Calculated properties

A surface Hf atom (bonded to 6 O, and to O of the adsorbate; 1.0 Å below the adsorbate-free surface's top heavy atom) beside the adsorbed product of the step O-Hf(NMe2)3* + H2O → O-Hf(NMe2)2(OH)* + HNMe2 (earlier: Hf(NMe2)4 binds at O-H and loses NMe2 as HNMe2) on hydroxylated monoclinic HfO2(001), with 7.6 bridging OH per nm² (coverage 0.95 per nm²) was studied in r2SCAN ΔSCF on r2SCAN+rVV10 geometries (remark: its lab check passed, but had no case like this; the product may have lower forms; less sure for a transition metal in a compound), where its core-level Hf 4f7/2 binding-energy shift (relative to the substrate's own line) equals -0.07 eV, its initial-state part of the Hf 4f7/2 shift (relative to the substrate's own line) equals -0.23 eV and its final-state (screening) part of the Hf 4f7/2 shift (relative to the substrate's own line) equals 0.16 eV.